At the HSEsol+SOC level, a (100)-oriented surface of Al₄InP₄As (space group Imm2) (7.9 Å thick layer) shows a calculated lowest direct band-gap energy E_dir of 2.232 eV.